Calculated properties

Within DFT-HSE06, KMn₄GaSe₂ [P4/mmm] is found to have a computed energy band gap of 0.61 eV. Tb2Tc2O7 [Fd-3m] was studied in DFT-HSE06 (remark: 4f levels left out), where its computed energy band gap equals 2.86 eV.